{"compound": "bare (110) face of molybdenum", "system": "MoCl5 adsorbed on a full inhibitor layer of (dimethylamino)dimethyl(octyl)silane (bound by SiMe2(nOct)(NMe2) → SiC12H28N* + ½ H2; 2.6 per nm²), less one molecule per cell,, cell footprint 1.54 nm²", "method": "r²SCAN+rVV10", "remark": "the inhibitors move aside, over an unknown barrier", "minimum adsorbate–surface Mo–Mo distance [Å]": 2.57, "precursor Mo height above the top non-hydrogen atom of the undisturbed layer [Å]": -6.9, "sum of the Bader net atomic charges over the adsorbed molecule [e]": -2.38}